Computed values

## the aqueous oxidation of the Si-Si bond of SiH(SiH3)2-SiH3 (a cluster model of silicon) by HO2⁻, 1 further explicit water, etchant at 1 mol/L, multistep oxidation
ωB97M-V/SMD//B3LYP-D4 results
remark: this method missed its lab check; with so few waters the separated reactants lie too high, so the etchant seems too reactive
electronic energy of the reactant complex relative to the separated reactants: -26.4 kJ/mol
electronic energy of the first transition state relative to the separated reactants (Si-O forms): -28.9 kJ/mol
electronic energy of the intermediate relative to the separated reactants (with the bond whole): -49.5 kJ/mol
electronic energy of the second transition state relative to the separated reactants (Si-O forms, Si-Si breaks and O-O breaks): -20.5 kJ/mol
electronic energy of the product complex relative to the separated reactants: -541.9 kJ/mol

## amorphous indium zinc oxide with an atomic In:Zn ratio of 1:3, O atom (bonded to 2 In and 2 Zn; 3.23 Å from the defect) at an O vacancy (charge 0; the missing O was bonded to 1 In and 3 Zn; nearest metals In at 1.7 Å, Zn at 1.8 Å, Zn at 2.1 Å, Zn at 2.5 Å and In at 3.3 Å)
LAK on r2SCAN geometries results
remark: such values missed their lab check; a learned potential made the glass; it may ionize in a larger cell; the sign means little, as η is near 1
quadrupole coupling C_Q of ¹⁷O: 2.09 MHz

## NaCl-type SrO with 2 Ba substituted for Sr per 16 formula units, one quasi-random cell, stress-free, space group Fmmm, pseudocubic axes a ≤ b ≤ c
LDA results
remark: the same calculation in PBEsol on the r2SCAN+rVV10 structure missed its lab check
optical permittivity along a: 3.94
optical permittivity along b: 3.94
optical permittivity along c: 3.94

## zinc sulphide [F-43m], in tension along [100], other stresses relaxed
r²SCAN results
remark: past the first instability in r2SCAN
stiffness of the softest long-wavelength acoustic wave (at 32.5% tensile strain): 0.5 GPa
stiffness of the softest long-wavelength acoustic wave (at 35% tensile strain): -4.7 GPa
stiffness of the softest long-wavelength acoustic wave (at 37.5% tensile strain): -11.0 GPa
stiffness of the softest long-wavelength acoustic wave (at 40% tensile strain): -17.6 GPa
stiffness of the softest long-wavelength acoustic wave (at 45% tensile strain): -31.5 GPa

## amorphous mixed oxide of indium, gallium and zinc in the atomic proportions 3:1:2, O atom (bonded to 1 Ga and 3 Zn; 3.12 Å from the defect) at an O vacancy with one H 2.8 Å away (charge -1; as H on metal; the missing O was bonded to 1 In, 1 Ga and 2 Zn; the metals nearest to the vacant site are Ga at 1.5 Å, In at 1.8 Å, Zn at 2.7 Å, Zn at 2.9 Å and Zn at 3.0 Å)
HSE06 on r2SCAN geometries results
remark: such values missed their lab check; a learned potential made the glass; it may ionize in a larger cell; metals trap two of the electrons, and in HSE06 such forms are almost never as stable as charge +1
quadrupole coupling C_Q of ¹⁷O: -3.19 MHz

## HZO [Pc], Ta<sub>Hf</sub>–C<sub>O</sub> complex, polar orthorhombic phase, Hf and Zr in alternate (001) planes, charge 0, spin 1/2, on the O site with 2 Hf and 1 Zr at a mean 2.11 Å, about C1 symmetry, nucleus: Ta with 1 C at 1.97 Å and 6 O at 2.04 to 2.26 Å, part of the defect, 1.97 Å from the atom with the most spin
HSE results
remark: transition-metal guests' couplings missed their lab check; this charge is never the stable one; the orbital term is left out, and may be large; the isotropic part lacks core polarization; in a test radical the isotropic part was over 25% off the all-electron value
axial ¹⁸¹Ta hyperfine coupling b (A∥ = a + 2b): -11.0 MHz

## GaInAs<sub>2</sub>, In PKA, CuAu-ordered zinc blende structure, bonded to 4 As, 144-atom cell at 0 K, kicked along [-0.52 -0.3 1], 24° from pointing at a bonded neighbour, on a line that passes 1.1 Å from the As atom 2.4 Å ahead, one trajectory after a recoil of 17.2 eV
RPBE on r2SCAN geometries results
remark: not checked against measurements
potential energy over the perfect crystal's (at the trajectory's highest frame): 12.92 eV

## amorphous In-Ga-Zn oxide (In:Ga:Zn = 4:1:1), Zn atom (neighbours O at 1.93, 1.95 and 2.07 Å; H at 1.68 Å; nearest metal Ga at 3.03 Å; 1.68 Å from the defect) at an O vacancy holding one H (charge -1; as H on metal; the missing O was bonded to 2 In, 1 Ga and 1 Zn; nearest metals In at 1.7 Å, Ga at 1.8 Å, Zn at 2.3 Å, In at 2.5 Å and Zn at 3.8 Å)
LAK on r2SCAN geometries results
remark: such values missed their lab check; a learned potential made the glass; metals trap two of the electrons, and in HSE06 such forms are almost never as stable as charge +1
quadrupole coupling C_Q of ⁶⁷Zn: -22.5 MHz
field-gradient asymmetry η: 0.31

## θ-aluminum oxide, Mg<sub>Al</sub>–Hf<sub>Al</sub> complex, charge +1, spin 1/2, on the Al site with 6 O at a mean 1.93 Å and the Al site with 6 O at a mean 1.93 Å, about C1 symmetry, nucleus: O with 2 Al at 1.73 Å and 1 Mg at 1.97 Å, 2.9 Å from the atom with the most spin
DD-PBE0 on HSE06 geometries results
remark: HSE06, which gave the structure, may spread the hole too far
isotropic ¹⁷O hyperfine coupling a: -3.35 MHz
axial ¹⁷O hyperfine coupling b (A∥ = a + 2b): -3.27 MHz
quadrupole coupling eQVzz/h of ¹⁷O: 3.40 MHz
net spin on the atom (in its Voronoi cell): 0.016 electrons

## amorphous In-Ga-Zn oxide (In:Ga:Zn = 1:4:1), H atom (neighbours Zn at 1.65 Å (which has 4 O), Zn at 1.69 Å (3 O); nearest O at 2.41 and 2.65 Å) at interstitial H (charge -1; as H on metal; nearest metals Zn at 1.7 Å, Zn at 1.7 Å, Ga at 2.6 Å, Ga at 3.1 Å and In at 3.3 Å)
HSE06 on r2SCAN geometries results
remark: such values missed their lab check, which had only other elements; a learned potential made the glass; usually not the lowest form at this charge; the sign means little, as η is near 1
quadrupole coupling C_Q of ²H: -0.045 MHz
field-gradient asymmetry η: 0.94

## BN [F-43m], Si on B's site next to a vacancy of B, charge +1, spin 3/2, about Cs symmetry, nucleus: N with 3 B at 1.53 Å, with the most spin
HSE results
isotropic ¹⁴N hyperfine coupling a: 16.4 MHz
axial ¹⁴N hyperfine coupling b (A∥ = a + 2b): 12.3 MHz
quadrupole coupling eQVzz/h of ¹⁴N: 2.92 MHz
field-gradient asymmetry η: 0.03
net spin on the atom (in its Voronoi cell): 0.701 electrons
net s spin on the atom (in its PAW sphere): 0.027 electrons

## single interstitial Re atom in a-Ta<sub>75</sub>Si<sub>25</sub>, relaxed from the largest voids, mean over sites
PBEsol on r2SCAN geometries results
remark: the same calculation in r2SCAN missed its lab check; a learned potential made the glass; some hops don't start from their lowest state; single hops understate the barrier to diffusion
barrier of the easiest single hop: 0.97 eV
solution energy at the easiest hop's saddle (against bulk Re): 2.06 eV

## the gas-phase dissociative electron attachment e⁻ + WOCl4(thf) → WCl4(thf)⁻ + O, thf: tetrahydrofuran
PBE0-D3(BJ)//ωB97X-D3(BJ) results
remark: not checked against measurements
thermochemical threshold energy at 0 K: 3.98 eV

## beryllium- and tin-codoped wurtzite AlN, with 8.33% and 8.33% of cation sites occupied, respectively, stress-free, one quasi-random Al40Be4Sn4N48 cell, lowest unconstrained path found for polarization reversal in 48 formula units
HSE06 on r2SCAN+rVV10 geometries results
calculated band gap (at the transition state): 3.73 eV

## OH adsorbed on AlN(10-10), with one OH on each top Al and one H on each top N, coverage 1.08 per nm², intact
r2SCAN+rVV10 results
remark: the surface is metastable, as it has a lower form; at best metastable, as a reacted form is lower in r2SCAN+rVV10; a bond of the surface opens
shortest bond from adsorbate O to surface Al: 1.80 Å
shortest hydrogen bond (O-H···O, from the surface's H to the acceptor): 1.96 Å
largest change in O-H bond length on adsorption: -0.015 Å

## β-Si<sub>3</sub>N<sub>4</sub>(0001) surface with 6.0 NH<sub>2</sub> and 6.0 NH groups per nm², etch step (*N)SiF3 + HF(g) + HF(g) → *NH + HF(g) + SiF4(g) (HF breaking the last Si-N back bond, with a second HF as the proton's relay; once the site has reacted with 2 HF; the site also has a dative bond), 1.50 nm² cell
r2SCAN+rVV10 results
remark: other bonds change too; the reference surface relaxed to a lower form; the saddle covers only a later part of the step
zero-point correction to the activation barrier (from the adsorbed state): -0.04 eV